monoclinic indium gallium zinc oxide (InGaZnO₄) (P2/m, monoclinic), interstitial lithium (Liᵢ) diffusion, with its cations ordered, path: the lowest for long-range travel along one line, charge +1 by r2SCAN (remark: a rival form or path lies close; not checked against measurements) → migration barrier at a hydrostatic volumetric strain of -1.5% 0.372 eV, migration barrier at a hydrostatic volumetric strain of +1.5% 0.287 eV, Em at -2% biaxial (001) in-plane strain 0.331 eV, Em at +2% biaxial (001) in-plane strain 0.342 eV, migration energy at -1% strain under uniaxial stress along [100] 0.368 eV, migration energy at +1% strain under uniaxial stress along [100] 0.288 eV
alpha-Ti (P63/mmc), Ga migration by the vacancy mechanism, path: the lowest for long-range travel within one plane, on Ti's site, paired with a vacancy of Ti by PBEsol (remark: a rival form or path lies close; this method missed its lab check) → migration barrier at a hydrostatic volumetric strain of -1.5% 0.815 eV, migration barrier at a hydrostatic volumetric strain of +1.5% 0.769 eV, Em at -2% biaxial (001) in-plane strain 0.929 eV, Em at +2% biaxial (001) in-plane strain 0.629 eV, activation energy for migration in the most favorable orientation, uniaxially stressed along [100] to -1% strain 0.741 eV, activation energy for migration in the most favorable orientation, uniaxially stressed along [100] to +1% strain 0.752 eV